Computed values

## As₂SiO₅ (Cmc2₁, no. 36)
r²SCAN results
remark: doubtful
electron effective mass m*: 0.80 m0

## RbTaOBr₄ (C2, no. 5)
r2SCAN+D3(BJ) results
a: 13.31 Å
unit-cell edge length b: 3.930 Å
c-axis lattice parameter: 7.912 Å
calculated density: 5.082 g/cm3
mean nearest-neighbour (NN) spacing: 2.461 Å
conventional unit-cell parameter β: 108.1 °

## SrCdBiF (P4/nmm, no. 129), -2% uniaxial strain along [110]
r²SCAN results
strain-induced change in total energy: 1.356 meV atom⁻¹
uniaxial stress (tension positive): -0.889 GPa

## La₂NiInC (P4/mmm, no. 123)
PET-OMat-S (machine-learned potential) results
ΔHf: -0.30 eV per atom